Computed values

tetragonal ScMn₂Al₅ in I4/mmm, neutral Al_Sc defect, 32-atom cell by MS-B86bl → density of states within about 0.4 eV of the Fermi level 0.499 states/eV per atom, spin polarisation near the Fermi level -19.94 %, net spin moment of the cell 22 μB, largest spin moment on one atom 2.948 μB
Zr3IrN in Cmcm, Nb substituting for Zr (15-fold site), 1 in 18 by SG4 → density of states within about 0.4 eV of the Fermi level 0.598 states/eV per atom
Zr6ZnN in P-1, Nb substituting for Zr (13-fold site), 1 in 18 by optB88-vdW → density of states within about 0.4 eV of the Fermi level 0.874 states/eV per atom
tetragonal LaZnRhGe₂ in I-4m2, neutral Va_Rh defect, 25-atom cell by DFT-r2SCAN → density of states within about 0.4 eV of the Fermi level 0.401 states/eV per atom
Ba3LaFe2O9 in P-3m1 by N12 → density of states within about 0.4 eV of the Fermi level 0.288 states/eV per atom, spin polarisation near the Fermi level -91.99 %, largest spin moment on one atom 1.894 μB
RuCu8Al3 in P3m1, Au substituting for Cu (site 1 of 8), 12.5% Au by DFT-HSE06 → density of states within about 0.4 eV of the Fermi level 0.310 states/eV per atom
hexagonal HfPdZn₄ in P6/mmm, neutral Bᵢ defect, 36-atom cell by DFT-PBEsol → density of states within about 0.4 eV of the Fermi level 0.332 states/eV per atom
hexagonal Ru₃Pt in P6₃/mmc, Mn_Ru defect, 8.33% Mn by DFT-HSE06 → density of states within about 0.4 eV of the Fermi level 0.709 states/eV per atom, spin polarisation near the Fermi level -2.87 %, net spin moment of the cell 1.14 μB, largest spin moment on one atom 4.055 μB